GGA-PBE run on Cu3Mg2CdSb4 (P-42m), at 8 GPa finished: average DOS within approximately ±0.2 eV of the Fermi level = 0.330 states/eV per atom
SevenNet-0+D3(BJ) (machine-learned potential) run on rhombohedral Al1 Ga1 Lu2 O6 (R3, No. 146) finished: compression modulus = 188 GPa
r²SCAN run on orthorhombic strontium chloride (Pnnm, No. 58) finished: unit-cell edge length a = 6.604 angstrom, c-axis length = 4.474 angstrom, density = 2.666 g/cm3, average distance from each atom to its closest neighbor = 2.897 angstrom, minimum distance from Sr to any other atom = 2.897 angstrom; vs experiment: SrCl2 (fluorite, Fm-3m): density = 3.052 g/cm³ (300 K, X-ray)
PET-OMAD-S (machine-learned potential) run on tetragonal ordered Hf₀.₅Zr₀.₅O₂ (P-4m2, No. 115), +3% uniaxial strain along [001] finished: average volume per atom = 11 Å³/atom